DFT results

Task: estimate the r2SCAN result for Co at the Cu position in cubic CuBC4N4 (No. 215) (1 out of 4).
Answer: M_tot per cell 2 Bohr magnetons and largest atomic spin magnetic moment 1.982 Bohr magnetons

Task: estimate the PBEsol result for Nb at the Si position in orthorhombic Mg2SiO4 (No. 36) (1 out of 6).
Answer: M_tot per cell 1 Bohr magnetons and largest atomic spin magnetic moment 0.430 Bohr magnetons

Q: What does r2SCAN give for a neutral missing In atom in trigonal Al2In3Sc3N8 (No. 156) (32-atom supercell)?
A: The M_tot per cell is 3 Bohr magnetons and the largest atomic spin magnetic moment is 0.650 Bohr magnetons.

Q: What does PBEsol give for Mo at the Hg position in tetragonal SnHgCu2Te4 (No. 121) (1 out of 4) (remark: doubtful: the moment doesn't fit the electron count, so bands are partly filled on this k-mesh)?
A: The M_tot per cell is 1.338 Bohr magnetons and the largest atomic spin magnetic moment is 0.814 Bohr magnetons.

Q: What does r2SCAN+rVV10 give for P at the S position (2-fold site) in monoclinic PtGeS2Se (No. 12) (with 5% phosphorus)?
A: The M_tot per cell is 1 Bohr magnetons and the largest atomic spin magnetic moment is 0.447 Bohr magnetons.

Q: What does PBEsol give for a neutral missing Ra atom in cubic MoMgRa2O6 (No. 225) (30-atom supercell)?
A: The M_tot per cell is 1.996 Bohr magnetons and the largest atomic spin magnetic moment is 0.316 Bohr magnetons.

Task: estimate the r2SCAN+D3(BJ) result for Cl substituting for O in GaPOS3 (P1) (16.7% Cl).
Answer: M_tot per cell 1 Bohr magnetons and largest atomic spin magnetic moment 0.258 Bohr magnetons

Q: What does PBEsol give for Mg at the Nb position in rhombohedral NbKO3 (with 14.3% magnesium) (remark: doubtful: the k-mesh, or the interpolation on it, may be too coarse)?
A: The M_tot per cell is 0.999 Bohr magnetons and the largest atomic spin magnetic moment is 0.052 Bohr magnetons.

Q: What does PBEsol give for Hg at the Ag position (site 1 of 3) in triclinic Ag3CsF6 (No. 1) (1 out of 9) (remark: doubtful)?
A: The M_tot per cell is 0.467 Bohr magnetons and the largest atomic spin magnetic moment is 0.114 Bohr magnetons.

Q: What does mBEEF give for the neutral Cl self-interstitial in monoclinic MnCl4 (No. 13) (30-atom supercell)?
A: The M_tot per cell is 19 Bohr magnetons and the largest atomic spin magnetic moment is 3.761 Bohr magnetons.

Q: What does LDA give for Bi at the Ca position in orthorhombic TiCaO3 (with 12.5% bismuth) (remark: doubtful)?
A: The M_tot per cell is 0.000 Bohr magnetons and the largest atomic spin magnetic moment is 0.000 Bohr magnetons.

Q: What does PBEsol+D3 give for a neutral missing Sr atom in rocksalt SrS (32-atom supercell) (remark: doubtful: the moment doesn't fit the electron count, so bands are partly filled on this k-mesh)?
A: The M_tot per cell is 1.768 Bohr magnetons and the largest atomic spin magnetic moment is 0.194 Bohr magnetons.

Task: estimate the r2SCAN+rVV10 result for Sb at the P position in trigonal MnBaP2Se8 (No. 147) (1 out of 6).
Answer: M_tot per cell 9 Bohr magnetons and largest atomic spin magnetic moment 3.457 Bohr magnetons

Q: What does PBEsol give for N at the O position (1-fold site) in monoclinic CrAgO3F (No. 12) (with 16.7% nitrogen)?
A: The M_tot per cell is 1 Bohr magnetons.

Q: What does r2SCAN give for Sb at the Se position in rhombohedral Ba3SeF3 (No. 148) (1 out of 4)?
A: The M_tot per cell is 0.990 Bohr magnetons and the largest atomic spin magnetic moment is 0.019 Bohr magnetons.

Task: estimate the r2SCAN+rVV10 result for a neutral missing As atom in tetragonal MnZnAsO (No. 129) (32-atom supercell) (remark: doubtful).
Answer: M_tot per cell 0.136 Bohr magnetons